Simulation summary

According to PBEsol (partly with r2SCAN force constants) + T-matrix and Boltzmann transport, a germanium-for-aluminum substitution in w-AlN (defects of charge -1 at 1×10²⁰ cm⁻³, no scattering by free electrons or holes, mean over crystal directions) (remark: the same calculation in r2SCAN missed its lab check on dopants that give free carriers) has a lattice thermal conductivity at room temperature with defect scattering from the mass difference only of 171 W/mK.
At the PBEsol (partly with r2SCAN force constants) + T-matrix and Boltzmann transport level, a nickel interstitial in diamond (C) (neutral, defect concentration 1 × 10²⁰ cm⁻³) (remark: the same calculation in r2SCAN missed its lab check; from a small supercell, whose images affect the defect strongly) shows a lattice thermal conductivity at room temperature with a boundary scattering length of 20 nm of 59.1 W/mK, a lattice thermal conductivity at room temperature with a boundary scattering length of 100 nm of 142 W/mK and a lattice thermal conductivity at room temperature with a boundary scattering length of 1000 nm of 236 W/mK.
At the HSE06 (partly with r2SCAN force constants) + T-matrix and Boltzmann transport level, carbon on a lattice site in diamond cubic Si (No. 227) (neutral, defect concentration 1 × 10²⁰ cm⁻³) (remark: the same calculation in r2SCAN missed its lab check) shows a lattice thermal conductivity at room temperature with a boundary scattering length of 20 nm of 14.3 W/mK, a lattice thermal conductivity at room temperature with a boundary scattering length of 100 nm of 30.7 W/mK and a lattice thermal conductivity at room temperature with a boundary scattering length of 1000 nm of 60.3 W/mK.
According to HSE06 (partly with r2SCAN force constants) + T-matrix and Boltzmann transport, an aluminum-for-tin substitution in rutile SnO2 (No. 136) (N_defect = 1e20 cm^-3, charge state -1, free-carrier scattering omitted) (remark: the same calculation in r2SCAN missed its lab check on dopants that give free carriers; the defect's scattering is probably a little low) has an in-plane (⊥ c) lattice thermal conductivity at room temperature of 34.4 W/mK and a c-axis lattice thermal conductivity κ_L at room temperature of 49.3 W/mK.